α-cristobalite SiO2(101) with 4.9 single silanols per nm², etch step (*O)2SiF2 + HCl(g) + H2O(g) → (*O)SiClF2 + *OH + H2O(g) (HCl breaking the Si-O back bond, with H2O as the proton's relay; once the site has reacted with 1 HF), 1.63 nm² cell; RPBE//r²SCAN+rVV10 (remark: r2SCAN+rVV10 missed its lab check on barriers; a better way to the gas may need less; a higher saddle may lie on the way; the saddle covers only a later part of the step; the saddle covers only part of the step); overall barrier (largest rise from any state to a later one, desorption included) 1.24 eV
reaction CH3C(CH)O* + O* → CH3C(C)O* + OH* on the Ni(111) surface; optB88-vdW//rev-vdW-DF2 (remark: the same calculation in rev-vdW-DF2 missed its lab check); activation barrier from the separately adsorbed reactants 1.33 eV
Co in P63/mmc, under a constant hydrostatic pressure of 8 GPa, in tension along [2-1-10], other stresses relaxed, stress and strain counted from the hydrostatic state; GGA-PBEsol; volume change (at 1% tensile strain) 0.4 %; volume change (at 2.5% tensile strain) 1.0 %; volume change (at 5% tensile strain) 1.8 %; volume change (at 6.2% tensile strain) 2.1 %; volume change (at 7.5% tensile strain) 2.4 %; volume change (at 8.4% tensile strain) 2.6 %
silicon, boron–hydrogen complex (B_Si–H_i), charge 0, C3v symmetry, local vibrational mode: the highest of 3, an asymmetric B-H-Si stretch; RPBE at r²SCAN's lattice (remark: rough, as the stretch pulls hard on its neighbours); harmonic wavenumber (64-site cell, one k-point) 1985 cm-1
surface-bound CH3O on the (10-15) facet of ruthenium, 1.35 nm² cell; r²SCAN+rVV10//rev-vdW-DF2; mean formation energy per adsorbate (10.3 per nm², against CH4(g), H2O(g) and H2(g)) 0.66 eV; mean formation energy per adsorbate (11.1 per nm², against CH4(g), H2O(g) and H2(g)) 0.81 eV
a-InGaZnO4 (low density, 4.75 g/cc), O atom (of a hydroxyl; neighbours Ga at 1.81 Å (which has 4 O), Zn at 1.98 Å (4 O); H at 0.966 Å; 0.97 Å from the defect) at interstitial H (charge +1; as a hydroxyl; nearest metals Ga at 2.4 Å, Zn at 2.6 Å, Ga at 3.2 Å, In at 3.2 Å and Ga at 3.4 Å); HSE06 ΔSCF on r²SCAN geometries (remark: a learned potential made the glass; includes a lasting rearrangement of the glass; without the cell's charged background, about 0.2 eV higher per unit of positive charge); core-level O 1s binding-energy shift (relative to its element's mean in the defect-free film) 1.67 eV
bare tungsten(110), reaction ethanedithiol → S* + C2H4* + S* + H* + H* (in which further bonds part too; ethanedithiol = 1,2-ethanedithiol), 1.13 nm² cell; optB88-vdW//r²SCAN+rVV10 (remark: not checked against measurements; other bonds change too); reaction energy (from the separated reactants to the adsorbed products, with the surface annealed) -8.36 eV
gas-phase reaction Hf(tBu)4 → Hf(tBu)3 + tBu; PBE0-D3(BJ) (remark: not checked against measurements; the functionals disagree widely); bond dissociation enthalpy at 298 K 277.2 kJ/mol; reaction entropy at 298 K and 1 bar 245 J/(mol K)
CuF_ads → Cu_ads + F_ads on the (111) surface of copper; r²SCAN+rVV10//rev-vdW-DF2 (remark: the same calculation in rev-vdW-DF2 missed its lab check); activation barrier from the adsorbed reactant 0.17 eV; energy of the transition state relative to the gas-phase reactant -2.75 eV
clean (111) surface of rhodium, C atom (bonded to H, 2 C and Ru; C-C 1.45 to 1.46 Å, C-Ru 2.09 Å) of intact adsorbed Ru(EtCp)2, coverage 1.01 per nm²; PBEsol ΔSCF on r²SCAN+rVV10 geometries (remark: its lab check passed, but had no case like this; partly dissociated, with a bond stretched by over 18%); core-level C 1s binding energy (from the Fermi level, calibrated to one measured line) 284.20 eV
alpha-aluminum oxide, silicon–hydrogen complex (Si_Al–H_i), charge +1, spin 1/2, about C1 symmetry, nucleus: H with 2 Al at 1.91 to 1.96 Å and 6 O at 2.01 to 2.06 Å, part of the defect and with the most spin; DD-PBE0 on HSE06 geometries (remark: this charge is never the stable one); isotropic ¹H hyperfine coupling a 1436 MHz; axial ¹H hyperfine coupling b (A∥ = a + 2b) 8.24 MHz; net spin on the atom (in its Voronoi cell) 0.670 electrons
amorphous 2:2:1 indium-gallium-zinc oxide, O atom (bonded to 2 In and 1 Ga; 3.71 Å from the defect) at interstitial H (charge +1; as a hydroxyl; nearest metals Ga at 2.4 Å, In at 2.5 Å, Ga at 2.5 Å, Zn at 2.6 Å and Ga at 2.9 Å); r²SCAN (remark: such values missed their lab check; a learned potential made the glass); quadrupole coupling C_Q of ¹⁷O 5.04 MHz; field-gradient asymmetry η 0.72
AuTe2I in Pmma, r2SCAN structure, axes b < c < a; r²SCAN + Boltzmann transport with a constant mean free path (remark: not checked against measurements; without dispersion, so weakly bound layers or chains may lie too far apart; its Fermi surface is small, so slight doping could change this greatly); transverse orbital magnetoresistance Δρ/ρ (averaged over three axes, with field times mean free path at 100 T nm) 3.2 %; transverse orbital magnetoresistance Δρ/ρ (averaged over three axes, with field times mean free path at 1000 T nm) 180 %; longitudinal orbital magnetoresistance Δρ/ρ (averaged over three axes, with field times mean free path at 100 T nm) 0.27 %; longitudinal orbital magnetoresistance Δρ/ρ (averaged over three axes, with field times mean free path at 1000 T nm) 2.3 %
dissociative (e,2e) reaction of gas-phase PdH leading to H⁺ and atomic Pd; ωB97M-V//ωB97X-D3(BJ) (remark: not checked against measurements); thermochemical threshold energy at 0 K 15.59 eV
isolated H⁰–Os⁰ atom pair, lowest electronic state found, relative to the separate atoms; scalar-relativistic CCSD(T) (remark: not checked against measurements; lacks spin-orbit coupling, which matters here); interaction energy (1 Å apart) 6.080 eV; interaction energy (1.1 Å apart) 2.156 eV; interaction energy (1.2 Å apart) -0.221 eV; interaction energy (1.3 Å apart) -1.603 eV
monoclinic HfO2 in P21/c, S on O's site, threefold O site, neutral, S relaxed off the site, 1e20 defects/cm³, averaged over directions; HSE06 (partly with r²SCAN force constants) + T-matrix and Boltzmann transport (remark: the same calculation in r2SCAN missed its lab check; the host's anharmonic force constants fit less well than usual); reduction of the lattice thermal conductivity at 300 K 16 %; added thermal resistivity at 300 K 14 m K/kW
the reaction MoCl3* → MoCl2* + Cl* on Mo(111); rev-vdW-DF2 (remark: this method missed its lab check); activation barrier from the adsorbed reactant 0.25 eV
α-AlF3(01-12) at the hexacoordinated surface site, ligand transfer F* + CCl4 → Cl* + CFCl3, which hands Cl to a top Al atom (originally bonded to 6 F), 1.92 nm² cell; transition-state theory on RPBE//r²SCAN+rVV10 (remark: r2SCAN+rVV10 missed its lab check on barriers; a higher saddle may lie on the way; the barrier may be largely the molecule's release from another site; the saddle may be that of another motion); log10 of the rate of crossing the barrier in s⁻¹ (from the gas at 1 Torr, per free site, 150 °C) -11.1; log10 of the rate of crossing the barrier in s⁻¹ (from the gas at 1 Torr, per free site, 250 °C) -8.7; log10 of the rate of crossing the barrier in s⁻¹ (from the gas at 1 Torr, per free site, 350 °C) -7.0
bare RuAl(110), C atom (bonded to 3 H and C; C-C 1.52 Å) of intact adsorbed GaEt3, coverage 1.00 per nm²; RPBE ΔSCF on r²SCAN+rVV10 geometries (remark: not checked against measurements; partly dissociated, with a bond stretched by over 18%; at best metastable, as a reacted form is lower); core-level C 1s binding-energy shift (relative to C bonded to 3 H and C in gaseous GaEt3, after adding the adsorbate-free surface's work function) -1.28 eV
(In + F)-doped rutile TiO2 (8-f.u. cell, 2 Ti replaced with In, 2 O replaced with F), lowest arrangement found, stress-free, space group Amm2, the ideal rutile cell's axes a ≤ b; r²SCAN+rVV10 (remark: not checked against measurements); lattice constant a 4.680 Å; lattice constant b 4.680 Å; lattice constant c 3.061 Å; volume per formula unit 33.46 Å³; largest deviation of a cell angle from 90° 3.2 degrees
(31-40) 180° domain wall in wurtzite ZnSe, an IDB* with a kink every 3½ cells, whose step moves those kinks; r²SCAN+rVV10 (remark: not checked against measurements; small changes of the gap are unreliable); calculated band gap (of a single domain, on the supercell's k-mesh) 1.94 eV; calculated band gap (with the walls, on the supercell's k-mesh) 1.97 eV; valence band edge relative to a single domain's -0.01 eV; conduction band edge relative to a single domain's 0.03 eV
tetragonal (P42/nmc) HfO2 with Al on 12.5% of the cation sites and compensating vacancies on 3.12% of the O sites, with the dopants clustered on neighbouring sites, stress-free, Hf28Al4O62 cell; r²SCAN+rVV10 (remark: not checked against measurements; the tetragonal cell is distorted, and is tetragonal only on average); shortest edge of the pseudocubic cell 5.014 Å; middle edge of the pseudocubic cell 5.036 Å; longest edge of the pseudocubic cell 5.192 Å
β-Si3N4(0001) with 6.0 OH and 6.0 NH per nm², C atom (in C3H9Si; bonded to 3 H and Si; one of 3 alike) of the adsorbed product of the step O-H* + SiMe3(NMe2) → O-SiMe3* + HNMe2, coverage 0.67 per nm²; HSE06 ΔSCF on r²SCAN+rVV10 geometries (remark: not checked against measurements; the surface is metastable, as it has a lower form; the product may have lower forms); core-level C 1s binding-energy shift (relative to C bonded to 3 H and Si in gaseous SiMe3(NMe2)) -0.04 eV
gas-phase dissociative electron attachment e⁻ + InCl2(dmae) → InCl(dmae)⁻ + Cl, dmae: 2-dimethylaminoethoxo; B2GP-PLYP-D3(BJ)//ωB97X-D3(BJ) (remark: not checked against measurements); thermochemical threshold energy at 0 K 1.63 eV